K₂Hf(BO₃)₂ [P2₁/m]
functional: HSE06, on the structure from r2SCAN, of the electrons alone, at long wavelengths
Δn (HSE06): 0.160
index of refraction calculated with HSE06: 1.643

Si₈BAs [P1]
functional: PBEsol, quasi-harmonic to first order
average linear thermal expansion coefficient at 300 K (PBEsol): 3.0 ppm/°C
linear thermal expansivity α averaged from 300 K to 1000 K using the PBEsol functional: 4.2 ppm/°C
thermodynamic Gruneisen parameter γ_th from PBEsol at T = 300 K: 0.50
isochoric thermal pressure coefficient at 300 K calculated with the PBEsol functional: 0.87 MPa/K

Na₃(N₃)₂F [P3̄m1]
functional: PBEsol, on the structure from HSE06, of the electrons alone, at long wavelengths
PBEsol refractive index: 1.485
birefringence at the GGA-PBEsol level: 0.295

Li₃Sc(BO₃)₂ [C2]
functional: PBEsol
calculated smallest direct gap: 4.99 eV

MgGeO3 [Pbca]
functional: r2SCAN
crystal density: 4.27 g cm⁻³
ΔE vs. competing phases: 6 meV/atom
atomization energy per atom: 5.17 eV atom⁻¹
measured: MgGeO3 (ilmenite, R-3): density 4.97 g/cm³

AlSbTe [Pnma]
functional: r2SCAN
ε_∞: 9.55
lowest zone-center optical phonon frequency: 37 cm^-1
highest Γ-point phonon frequency including LO–TO splitting: 344 cm^-1
dielectric factor 1/ε∞ − 1/ε0 in the Fröhlich coupling: 0.0164

RbBaAs [P6₃/mmc]
functional: r2SCAN
CBM effective mass: 0.33 mₑ

KNaLi₁₂S₇ [P6̄]
functional: r2SCAN+rVV10
crystal density: 1.88 g cm⁻³
ΔE vs. competing phases: 27 meV/atom
atomization energy per atom: 3.51 eV atom⁻¹